Computed values

BaSrRu2O6 in Imm2, (001)-plane biaxial strain: -2%
functional: LDA
calculated band gap: 0.00 eV

TaMo3S7Te in Cm, -1.5% equibiaxial strain in (100), other strain components zero
functional: r²SCAN+rVV10
remark: doubtful
density of states within about 0.4 eV of the Fermi level: 0.251 states/eV per atom

perovskite YGaO3
functional: MACE-MPA-0 (machine-learned potential)
volume: 11.4 Å³ per atom

InCuGa2O4 in P-6m2
functional: PBE+U
volume: 12.3 Å³ per atom

TaNbCN in P4/mmm, +2.4% biaxial strain in the (001) plane, other dimensions held
functional: PBE
density of states within about 0.2 eV of the Fermi level: 0.430 states/eV per atom
mean Fermi velocity: 8.280 10⁵ m/s
energy relative to the unstrained cell: 29.55 meV/atom
mean in-plane stress, positive in tension: 17.25 GPa

CdI2, two-dimensional crystal
functional: r2SCAN
electron affinity: 3.77 eV

Ge3Si2C in P3m1, (0001)-plane biaxial strain: -1.5%
functional: SCAN
calculated band gap: 0.00 eV

MoCoAl10 in R-3, (0001)-plane biaxial strain: +1.6%
functional: PBEsol
strain normal to the (0001) plane: -1.014 %